Computed values

- α-CaAlF5 in C2/c, electrons: r2SCAN + spin-orbit coupling maximum PF/τ at 300 K 3.2 ×10¹⁰ W/(m K² s), maximum PF/τ at 600 K 8.9 ×10¹⁰ W/(m K² s), maximum PF/τ at 900 K 16 ×10¹⁰ W/(m K² s)
- Sb2Se3 in R-3c, No. 167, free carriers (electrons): HSE06 + spin-orbit coupling maximum PF/τ at 300 K 28 ×10¹⁰ W/(m K² s), maximum PF/τ at 600 K 65 ×10¹⁰ W/(m K² s), maximum PF/τ at 900 K 89 ×10¹⁰ W/(m K² s)